DFT results

- GeSc$_2$SeTe$_3$ in #44, neutral Sc vacancy defect (v$_\text{Sc}$) (next to 2 Se and 4 Te), 35 atoms per supercell, pure elements as reference: AM05 (remark: doubtful: it includes the strain energy of another functional's geometry) E$_f$ 4.0 eV
- LiSbSe$_2$ in #166, neutral Se vacancy defect (v$_\text{Se}$), 28 atoms per supercell, pure elements as reference: PBE+D4 E$_f$ 1.9 eV
- Al$_3$AsP$_2$ in #156, neutral P antisite on the Al site (P$_\text{Al}$) (next to 4 P), 24 atoms per supercell, pure elements as reference: PBEsol E$_f$ 2.6 eV
- rock-salt ZrC in Fm-3m, neutral Zr vacancy, 32-atom cell, C-rich: MACE-MPA-0 (machine-learned potential) E$_f$ 6.4 eV
- ordered CuIn$_{0.5}$Ga$_{0.5}$O$_2$ in #51, neutral O vacancy defect (v$_\text{O}$) (next to 1 Cu, 2 Ga and 1 In), 32 atoms per supercell, pure elements as reference: r²SCAN E$_f$ 4.0 eV
- ZrTaC2 in Pmm2, neutral Ta-on-Zr antisite (site 1 of 3), 24-atom cell, from the pure elements: PBEsol E$_f$ 0.6 eV
- rock-salt ZrN in Fm-3m, neutral Zr vacancy, 54-atom cell, N-rich: PBEsol E$_f$ -0.4 eV
- C$_2$MoSi in #186, neutral Mo vacancy defect (v$_\text{Mo}$), 32 atoms per supercell, pure elements as reference: PBE E$_f$ 2.4 eV
- Bi$_4$GeTe$_7$ in #164, neutral Te vacancy defect (v$_\text{Te}$) (site 4 of 4), 36 atoms per supercell, pure elements as reference: rVV10 (remark: doubtful) E$_f$ 2.0 eV
- ordered InGa$_{0.5}$Al$_{0.5}$O$_3$ in #146, neutral In antisite on the Al site (In$_\text{Al}$), 40 atoms per supercell, pure elements as reference: r²SCAN (remark: doubtful: it includes the strain energy of another functional's geometry) E$_f$ 4.4 eV
- O$_2$Te in #96, neutral Te vacancy defect (v$_\text{Te}$), 24-site supercell, μ_Te at the Te-rich limit: PBE E$_f$ 5.2 eV
- C$_2$SiTi in #156, neutral C vacancy defect (v$_\text{C}$) (next to 3 Si and 1 Ti), biaxial ε$_∥$ = -1.5%, (0001) plane in the ordered lattice's basis, cell size 32 atoms, μ$_i$ at pure-element values: SevenNet-0 (machine-learned potential) E$_f$ 2.2 eV
- GeMoSi in #107, neutral interstitial C (C$_\text{i}$), 27 atoms per supercell, pure elements as reference: PBE (remark: doubtful: it includes the strain energy of another functional's geometry) E$_f$ 4.1 eV
- Bi2O2S in I4/mmm, neutral Bi vacancy, 25-atom cell, from the pure elements: r²SCAN (remark: doubtful: it includes the strain energy of another functional's geometry) E$_f$ 5.1 eV
- NbWTe4 in P-6m2, neutral Te vacancy (next to 3 Nb), 24-atom cell, from the pure elements: PET-OMAD-S (machine-learned potential) (remark: doubtful: it includes the strain energy of another functional's geometry) E$_f$ 2.5 eV
- Ge2Si5 in Cm, neutral Ge vacancy (site 3 of 4), 42-atom cell, Ge-rich: r²SCAN (remark: doubtful: it includes the strain energy of another functional's geometry) E$_f$ 4.0 eV